Calculations on an unsupported 7-cation-layer (001) slab cleaved from ferroelectric o-Hf₀.₅Zr₀.₅O₂ (Pca21) ([001] polar axis, Hf and Zr on alternating atomic planes, pristine surfaces identified by the unrelaxed slab's polarization) with r2SCAN+rVV10 (remark: not checked against measurements; the film left that phase as it relaxed, and what it became depends on the search) yield an average nearest-neighbour bond length in cation plane 7 starting from the polarisation's positive face of 2.060 Å.